{"formula": "Y3NS3", "sg": "P2_1/c, #14", "xc": "r2SCAN+SOC", "valence-band spin splitting Δv [meV]": 0.00, "spin-splitting coefficient αVB [eV Å]": 0.00, "spin-orbit-induced spin splitting in the conduction band [meV]": 0.00, "SOC-induced spin-splitting parameter α (conduction band) [eV Å]": 0.00}
{"formula": "NaGd3Ti2Sb2O14", "sg": "C2/m", "case": "155Gd Mössbauer spectrum", "xc": "r2SCAN meta-GGA", "average Mössbauer isomer shift (IS) referenced to a source in a matrix of SmPd3 [mm/s]": 0.60}